{"compound": "Ti2PdCuGa4", "space_group": "Amm2", "method": "r2SCAN", "ρ [g/cm³]": 7.431, "average nearest-neighbor distance [angstrom]": 2.543, "cell length a [angstrom]": 6.219, "lattice parameter b [angstrom]": 4.005, "unit cell dimension c [angstrom]": 9.772, "average distance from the Cu site to its 9 nearest neighbors [angstrom]": 2.610}
{"compound": "SnSi5N8", "space_group": "I-4", "method": "PBEsol", "hole eff. mass (directional harmonic avg.) [mₑ]": 1.306, "G_H [GPa]": 115.0, "Young's modulus E in the Hill approximation [GPa]": 296.5, "elastic stiffness coefficient c11 [GPa]": 335.3, "elastic stiffness coefficient c12 [GPa]": 191.1}
{"compound": "Sr2UCoO6", "space_group": "Fm-3m", "method": "PET-OMat-S (machine-learned potential)", "average volume per atom [Å^3/atom]": 14.2}
{"compound": "Ni3Ag2In", "space_group": "C2", "system": "at 5 GPa", "method": "r2SCAN", "cell length a [angstrom]": 8.317, "lattice parameter b [angstrom]": 4.510, "unit cell dimension c [angstrom]": 5.187, "ρ [g/cm³]": 10.16, "average nearest-neighbor distance [angstrom]": 2.577, "shortest bond length from Ni to its first coordination sphere [angstrom]": 2.534}
{"compound": "CaGaAlSe3Te", "space_group": "P1", "method": "N12", "hole eff. mass (directional harmonic avg.) [mₑ]": 0.774}
{"compound": "BaCaMg4As4", "space_group": "Cmmm", "method": "PBEsol", "average volume per atom [Å^3/atom]": 23.9}
{"compound": "Ni2AuIn", "space_group": "P4/mmm", "system": "-0.75% biaxial strain in the (100) plane", "method": "PBEsol", "N(E) within ~0.2 eV of E_F [states/eV per atom]": 0.319, "mean magnitude of the group velocity on the Fermi surface [10⁵ m/s]": 4.024, "strain energy [meV atom⁻¹]": 1.295, "average in-plane normal stress (+ tensile, − compressive) [GPa]": -1.835}
{"compound": "Ac2HfN2S2", "space_group": "I4/mmm", "method": "r2SCAN", "formation enthalpy [eV atom⁻¹]": -2.23}
{"compound": "Tl2BiO5", "space_group": "C2/c", "system": "[100] axis strained uniaxially by -1.5%", "method": "r2SCAN", "largest O–ligand distance in the first coordination shell [angstrom]": 2.552, "average lateral strain [%]": 0.642}
{"compound": "NbMn2Ga", "space_group": "Fm-3m", "system": "spins alternating (110) planes", "method": "PBEsol", "N(E) within ~0.4 eV of E_F [states/eV per atom]": 0.877, "largest local spin magnetic moment μ_spin [μ_B]": 1.269, "energy referenced to the solution from a ferromagnetic initial guess [meV per Mn atom]": 40.47}
{"compound": "CaFe5", "space_group": "P6/mmm", "method": "SCAN", "net spin moment [μB/atom]": 2.23}
{"compound": "GeSi5", "space_group": "C222", "system": "-1.5% biaxial strain in the (001) plane", "method": "HSE06", "largest Ge–ligand distance in the first coordination shell [angstrom]": 2.378, "lattice strain perpendicular to the (001) planes [%]": 1.102}
{"compound": "Ag5Au3", "space_group": "P2/m", "method": "r2SCAN", "ρ [g/cm³]": 13.51, "average nearest-neighbor distance [angstrom]": 2.875, "cell length a [angstrom]": 7.135, "lattice parameter b [angstrom]": 2.884, "unit cell dimension c [angstrom]": 7.140, "β (conventional cell) [deg]": 109.0}
{"compound": "C6H10N2O4", "space_group": "Ibam", "system": "pressure: 4.5 GPa", "method": "r²SCAN+D3(BJ)", "wavenumber of the lowest-lying optical phonon at the Brillouin zone centre (negative if imaginary) [cm-1]": 85.92}
{"compound": "Ti5Ir3Ga2", "space_group": "P3m1", "method": "PET-OMat-S (machine-learned potential)", "average volume per atom [Å^3/atom]": 15.8}
{"compound": "Ni3Se4", "space_group": "Fd-3m", "method": "PBEsol", "N(E) within ~0.4 eV of E_F [states/eV per atom]": 0.629, "G_H [GPa]": 34.76, "Young's modulus E in the Hill approximation [GPa]": 94.54, "elastic stiffness coefficient c11 [GPa]": 159.9, "elastic stiffness coefficient c12 [GPa]": 88.83, "elastic stiffness coefficient c44 [GPa]": 34.25}
{"compound": "cotunnite HfO2", "space_group": "Pnma", "method": "PBEsol", "strong optical absorption onset E_onset at 10 μm⁻¹ [eV]": 5.139, "reflectance (589 nm) [%]": 18.03, "n(589 nm)": 2.476, "k at 589 nm": 0.000, "n(193 nm)": 3.287, "k at 193 nm": 1.018, "measured": "HfO2 (phase not stated): refractive index = 1.95 (infrared)"}
{"compound": "CrAu3", "space_group": "Pm-3m", "method": "r2SCAN", "compression modulus [GPa]": 138}
{"compound": "K3AsS4", "space_group": "I-43m", "method": "HSE06", "formation enthalpy [eV atom⁻¹]": -0.96}
{"compound": "Sr2Pd3Ag4", "space_group": "Fmmm", "method": "r2SCAN", "remark": "doubtful: it includes the strain energy of another functional's geometry", "formation enthalpy [eV atom⁻¹]": -0.37}
{"compound": "MgPbZn2Te4", "space_group": "Amm2", "method": "HSE06", "average volume per atom [Å^3/atom]": 34.5}
{"compound": "CaPb2S3", "space_group": "I4/mmm", "method": "PET-OMAD-S (machine-learned potential)", "average volume per atom [Å^3/atom]": 24.8}
{"compound": "WPt4Ag3", "space_group": "I4/mmm", "method": "r2SCAN", "N(E) within ~0.2 eV of E_F [states/eV per atom]": 0.456, "G_H [GPa]": 67.55, "Young's modulus E in the Hill approximation [GPa]": 180.7, "elastic stiffness coefficient c11 [GPa]": 253.2, "elastic stiffness coefficient c12 [GPa]": 151.9, "elastic stiffness coefficient c13 [GPa]": 155.5}
{"compound": "K2TaAlO6", "space_group": "I4/mmm", "method": "r2SCAN", "cell length a [angstrom]": 5.522, "unit cell dimension c [angstrom]": 7.811, "ρ [g/cm³]": 5.329, "average nearest-neighbor distance [angstrom]": 2.092}